Simulation summary

According to ωB97M-V//r2SCAN+rVV10 with a CCSD(T) cluster correction, the ligand transfer F* + HCl → Cl* + HF, which hands Cl to a top Si atom (originally bonded to 3 O and 1 F) on α-cristobalite SiO₂(101) with an F coverage of 4.9 nm⁻² (1.63 nm² slab cell) (remark: r2SCAN+rVV10 missed its lab check on barriers) has an activation barrier (from the adsorbed state) of 2.08 eV, a transition-state energy (relative to the separated reactants) of 1.89 eV, a reverse barrier (from the adsorbed products) of 1.54 eV and an overall barrier (largest rise from any state to a later one, desorption included) of 2.08 eV.

According to r2SCAN+rVV10, the reaction Si-H* + MoO2Cl2 → Si-MoO2Cl* + HCl (ligand exchange on a hydrogen-ended surface) on Si(110), with one H on each top Si atom (1.25 nm² cell) (remark: not checked against measurements) has an activation barrier (from the adsorbed state) of 1.80 eV, a transition-state energy (relative to the separated reactants) of 1.47 eV, a reverse barrier (from the adsorbed products) of 0.84 eV and an overall barrier (largest rise from any state to a later one, desorption included) of 1.80 eV.